First-principles data

formula & space group & theory & formation energy referenced to the F-43m phases of TiPtGe and TiPtSi [meV/atom] \\
\hline
Ti$_4$Pt$_4$SiGe$_3$ & P-43m, cubic & DFT (LDA) & -1.154 \\